Simulation summary

Within DFT-PBEsol, the MnP-type palladium monosilicide(001) surface (#62) (slab thickness = 15.2 Å) is found to have a density of states within about 0.2 eV of the Fermi level of 0.373 states/eV per atom.